DFT results

amorphous Al2O3 with 7.2 F per nm², surface F atom (bonded to Al; accepting an H bond from F; 0.4 Å above the adsorbate-free surface's top heavy atom) beside intact adsorbed HF, coverage 0.90 per nm² by r2SCAN on r2SCAN+rVV10 geometries (remark: one small patch, and a learned potential made the glass; the surface is metastable, as it has a lower form; at best metastable, as a reacted form is lower; a bond of the surface opens) → Bader effective charge of fluorine in the ground state -0.82 e, QTAIM charge of F in the presence of the core hole, including the hole's charge 0.00 e